formula & symmetry & system & theory & remark & result \\
\hline
NaLiClI & Cc & - & PBEsol & - & volume 29.7 Å³ per atom \\
MgGa$_2$O$_4$ & R3m & - & HSE06 & - & calculated E$_g$^dir 4.366 eV \\
LuInW$_2$O$_8$ & P-3m1 & - & PBEsol & - & C$_{13}$ 18.67 GPa; C$_{33}$ 36.53 GPa; C$_{44}$ 9.46 GPa; Poisson's ratio (Hill) 0.322; isotropic aggregate V$_P$ 3.025 km s⁻¹; shear sound speed (polycrystalline) 1.549 km s⁻¹ \\
MgZnCdGe$_3$As$_6$ & P1 & - & optB86b-vdW & doubtful: it includes the strain energy of another functional's geometry & formation energy per atom -0.09 eV/atom \\
SnSi3Ge6 & Cm & at 8 GPa & r²SCAN & without LO-TO splitting & highest phonon wavenumber at q = 0 (without LO–TO splitting) 444 cm-1 \\
Cs$_2$K$_2$OI$_2$ & I4/mmm & - & HSE06 & - & volume 41.2 Å³ per atom \\
Au2ZnGeS4 & I-42m & on the lattice of Ag2ZnGeS4 & r²SCAN & - & average nearest-neighbor distance 2.342 Å; average distance from the Au site to its 4 nearest neighbors 2.523 Å \\
ZnGeO$_3$ & P-1 & using the ZnTiO$_3$ cell parameters & HISS & - & calculated band gap 4.99 eV \\